With r2SCAN on r2SCAN+rVV10 geometries, we obtain for a surface Si atom (bonded to 2 Si, and to O and Ru of the adsorbate; 2.4 Å below the adsorbate-free surface's top heavy atom) beside reacted RuO4 (split into ORu (on Si) and 3 × O (on Si)) on Si(100)-(2×1) slab with one NH2 at the same end of every dimer in a row and one H at the opposite end (adsorption density 0.85 nm⁻²) (remark: other products may be lower) an atoms-in-molecules (AIM) charge on Si in the ground state of 1.01 e and a Bader charge on core-ionised Si, counting the hole's positive charge of 0.06 e.
Calculations on zinc blende AlN with Sr on 8.33% of the cation sites and Ge on 8.33% of the cation sites (stress-free, one quasi-random Al40Sr4Ge4N48 cell) with r2SCAN+rVV10 (remark: not checked against measurements) yield an a-axis lattice parameter of 4.463 Å.
With optB88-vdW//rev-vdW-DF2, we obtain for the reaction Cu(hfac)(vtms)* → Cu(vtms)* + hfac* on Al-terminated θ-CuAl2(001) precovered with 1.6 hfac per nm² (1.83 nm² cell, hfac: hexafluoroacetylacetonate, vtms: vinyltrimethylsilane, SiC5H12) (remark: the same calculation in rev-vdW-DF2 missed its lab check on clean surfaces' barriers; the layer rearranges into a higher form than its reference, and a lower one may exist) a saddle-point energy with respect to the gaseous reactant of -1.99 eV.
Calculations on a Ga atom (bonded to 5 O; 3.94 Å from the defect) at an O vacancy (charge 0; the missing O was bonded to 1 In, 1 Ga and 2 Zn; nearest metals Zn at 1.7 Å, In at 1.7 Å, Zn at 1.8 Å, Ga at 2.4 Å and Ga at 3.6 Å) in amorphous In-Ga-Zn oxide (In:Ga:Zn = 1:4:1) with HSE06 on r2SCAN geometries (remark: such values missed their lab check; a learned potential made the glass) yield a ⁷¹Ga quadrupole coupling constant (C_Q) of 16.4 MHz.
Calculations on a surface Hf atom (bonded to 6 O and H; 1.0 Å below the adsorbate-free surface's top heavy atom) beside reacted Si2H6 (split into H5Si2 (on Hf and O) and H (on Hf)) on bare monoclinic HfO2(001) (coverage 0.95 per nm²) with r2SCAN on r2SCAN+rVV10 geometries (remark: the surface is metastable, as it has a lower form; other products may be lower) yield an atoms-in-molecules (AIM) charge on Hf in the ground state of 2.58 e and a Bader charge on core-ionised Hf, counting the hole's positive charge of 2.69 e.
With ωB97X-D3(BJ), we obtain for the gas-phase reaction of PtCl2(CO) with GeH4 giving the oxidative-addition product PtH(GeH3)Cl2(CO) a Hirshfeld partial charge on the Pt atom of the first reactant of 0.41 e, a Ge–H interatomic distance for the bond undergoing reaction in the second reactant of 1.53 Å, a Mayer's bond order for the reacting germanium-hydrogen bond in the second-listed reactant of 0.96 and a Hirshfeld charge on Ge in the second reactant of 0.24 e.
With RPBE, we obtain for a single W adatom on the Al(111) surface alloy with 25 at.% In in the outermost layer (remark: not checked against measurements; the search for paths was incomplete; a lower route may have been missed; the adatom is metastable, as it's lower once it enters or rearranges the surface; a saddle lies slightly off the traced path; functionals disagree on its spin; the added element's arrangement is assumed) an E_d (hopping, easiest direction) of 0.763 eV and an E_a for exchange with a surface atom of 0.693 eV.
With DFT (r2SCAN), we obtain for a Zn atom (with a share of the trapped electrons; neighbours O at 1.94 and 2.10 Å; H at 1.89 Å; nearest metal Zn at 2.47 Å; 1.53 Å from the defect) at an O vacancy holding one H (charge -1; as H on metal; the missing O was bonded to 1 In and 3 Zn; nearest metals Zn at 1.5 Å, Zn at 1.9 Å, In at 2.2 Å, Zn at 2.7 Å and Zn at 2.9 Å) in amorphous In-Zn mixed oxide with a molar In-to-Zn ratio of 1:3 (remark: not checked against measurements; a learned potential made the glass; it may ionize in a larger cell; metals trap two of the electrons, and in HSE06 such forms are almost never as stable as charge +1; without the cell's charged background, about 0.2 eV higher per unit of positive charge; with the core hole its sign may differ) an initial-state ΔBE(Zn 1s) vs. the Zn mean in the defect-free film of 1.16 eV and a Zn 1s binding energy shift in the initial-state approximation, relative to the same atom without the defect of 0.78 eV.
With DFT (r2SCAN), we obtain for an interfacial N dangling bond backed by three Ga, with H added, in Si3N4 on the polar faces of GaN (1.0 Å inside GaN from interface 2, Si3N4/GaN on the (000-1) N face) (remark: one site in one model; a nearby site is lower; a lower state of another sort isn't counted; a lower structure may be missing; a form with H as a separate proton is probably lower; not checked against measurements) an E_b (>0 bound) vs. interstitial H at 4.9 Å in GaN, E_F = E_VBM(GaN) of 1.00 eV.
With DFT (r2SCAN), we obtain for an oxygen–zirconium divacancy in zirconium(IV) silicate [I41/amd] (net charge 0 e) (remark: such values missed their lab check) an initial-state O 1s core-level binding energy shift relative to the pristine crystal for an atom 3.5 Å from the defect center of 0.55 eV and an initial-state O 1s core-level binding energy shift relative to the pristine crystal for an atom 5.2 Å from the defect center of 1.09 eV.
Calculations on gaseous BCl2(NC4H8) (name: dichloro(pyrrolidino)borane) with binary-encounter-Bethe (BEB) theory on Hartree-Fock orbitals with an ωB97M-V threshold (remark: this method missed its lab check) yield a total electron-impact ionization cross section at the peak of 19.0 Å².
With HSE06//r2SCAN+rVV10, we obtain for an initially adsorbate-free β-Si3N4(0001) surface in a rearranged configuration, carrying adsorbed H at 2.7/nm² (1.50 nm² surface cell) a change in vacuum level on surface modification, aligned to the potential in the slab interior of -0.67 eV.